vdW-DF-C09 predicts that a neutral selenium vacancy in Na$_{2}$SeO$_{3}$ (sodium selenite) (P321) (simulation box of 36 atoms) has a computed widest gap near the Fermi level of 1.994 eV and a computed gap between filled and empty levels of 0.000 eV. DFT-PBEsol predicts that Li2CdSiO4 (C2/m) (under -2.4% of biaxial strain in the (001) plane (on the ordered crystal's own axes)) has a computed widest gap near the Fermi level of 2.176 eV and a computed gap between filled and empty levels of 2.176 eV. DFT-PBE gives a neutral sulfur vacancy in a sheet of WSSe (simulation box of 36 atoms) (remark: doubtful) an electron affinity of 3.68 eV. DFT-PBE gives selenium substituting for bromine (8-fold site) in LuScO$_{2}$Br$_{2}$ (P4mm) (1 of 8 replaced) (remark: doubtful) a net spin moment of the cell of 1 μB and a largest spin moment on one atom of 0.851 μB. revTPSS gives a neutral silicon-on-germanium antisite in GeSi$_{3}$C$_{3}$Sn (Cm) (simulation box of 32 atoms) a density of states within about 0.4 eV of the Fermi level of 0.093 states/eV per atom. DFT (r2SCAN) gives the (10$\bar{1}$0) NiAs-type IrSn surface (3.5 Å thick film) (remark: doubtful: it includes the strain energy of another functional's geometry) a surface energy of 1.49 J/m². DFT-PBE gives Li$_{2}$Zn$_{2}$PAs (R3m) a volume of 16.8 Å³ per atom. SevenNet-0 (machine-learned potential) gives the (10-10) surface of W2Mo (P-3m1) (7.7 Å film) a surface energy of 4.42 J/m².